Simulation summary

DFT-HSE06 run on zincblende silicon carbide, Si-site Mn (Mn_Si), 3C polytype, charge -1, spin 2, about Cs symmetry, nucleus: C with 3 Si at 1.82 to 1.85 Å and 1 Mn at 2.02 Å, 2.02 Å from the atom with the most spin finished: A_iso(¹³C) = -8.54 MHz, dipolar ¹³C hyperfine coupling constant T (A∥ = a_iso + 2T) = -1.24 MHz, Voronoi spin population of the atom = -0.009 electrons, site-projected net spin of s character (PAW sphere) = -0.006 electrons, PAW-sphere p spin population of the atom = -0.029 electrons
DFT-HSE06 run on diamond (carbon), Mg-S pair (Mg_C–S_C), charge +1, spin 1/2, about C3v symmetry, nucleus: C with 4 C at 1.50 to 1.55 Å, 2.4 Å from the atom with the most spin, mean of 3 alike finished: A_iso(¹³C) = 5.73 MHz, dipolar ¹³C hyperfine coupling constant T (A∥ = a_iso + 2T) = 1.58 MHz, Voronoi spin population of the atom = 0.010 electrons, site-projected net spin of s character (PAW sphere) = 0.001 electrons, PAW-sphere p spin population of the atom = 0.006 electrons